DFT results

InW3 in P4/mmm, no. 123 by rev-vdW-DF2 => density of states N(E) averaged over approximately EF ± 0.2 eV 0.543 states/eV per atom
Cu3Au-type Cu3Pd, -1% uniaxial strain parallel to [001] by LDA (VWN) => density of states N(E) averaged over approximately EF ± 0.2 eV 0.390 states/eV per atom, average electron speed at the Fermi level 6.795 10⁵ m/s
gray As in R-3m, no. 166, +3% uniaxial strain parallel to [11-20] by BLYP (remark: doubtful: the k-mesh, or the interpolation on it, may be too coarse) => density of states N(E) averaged over approximately EF ± 0.2 eV 0.084 states/eV per atom
CuNiPd4Sn2 in Pmmm, no. 47, shear strain of +4.5% between the [010] and [001] directions by HISS => density of states N(E) averaged over approximately EF ± 0.2 eV 0.305 states/eV per atom, strain energy per atom 6.524 meV/atom, shear stress σs 3.069 GPa
CuO in P42/mmc, no. 131, +2.25% (110) biaxial strain by r²SCAN-L => density of states N(E) averaged over approximately EF ± 0.2 eV 0.571 states/eV per atom, average electron speed at the Fermi level 2.879 10⁵ m/s, strain energy per atom 4.636 meV/atom, average in-plane stress (σxx + σyy)/2 (tensile > 0) 2.979 GPa
AlBiS in Cmc21, no. 36 by rev-vdW-DF2 => density of states N(E) averaged over approximately EF ± 0.2 eV 0.144 states/eV per atom
C2Ge2HfSi3 in P-4m2, no. 115 by vdW-DF2 => density of states N(E) averaged over approximately EF ± 0.2 eV 0.342 states/eV per atom
Co3Ni4Pd in C2/m, no. 12 by BEEF-vdW => density of states N(E) averaged over approximately EF ± 0.2 eV 1.096 states/eV per atom, near-EF spin polarization -73.09 %, largest on-site spin moment 1.738 μB
MoNbS6W in P3m1, no. 156, -1.5% uniaxial strain parallel to [11-20] by r²SCAN+D3(BJ) => density of states N(E) averaged over approximately EF ± 0.2 eV 0.285 states/eV per atom, strain energy per atom 2.726 meV/atom, axial stress under uniaxial loading (tensile positive) -3.232 GPa
NiCu4Al2 in R-3m, +1.6% uniaxial strain along [11-20] by DFT (PBEsol) => density of states N(E) averaged over approximately EF ± 0.2 eV 0.373 states/eV per atom, strain energy per atom 0.911 meV/atom, axial stress under uniaxial loading (tensile positive) 1.678 GPa
FeNbTi3 in C2/m, no. 12, under 4 GPa pressure by DFT (r2SCAN) => density of states N(E) averaged over approximately EF ± 0.2 eV 0.936 states/eV per atom
Ba2O6ScSr in Fm-3m, no. 225, under 8 GPa pressure by DFT (r2SCAN) => density of states N(E) averaged over approximately EF ± 0.2 eV 1.335 states/eV per atom